compound; space group; system; functional; volume [Å³/atom]
Sc5SiSeS3; No. 8; -1.2% biaxial strain in the (010) plane; r2SCAN; 18.5
SnZnSSe; No. 186; -; r2SCAN; 28.0
ZrTi3Si3Ge; No. 6; -; r2SCAN; 15.8
Ti5NbRu6; No. 71; -; r2SCAN; 14.6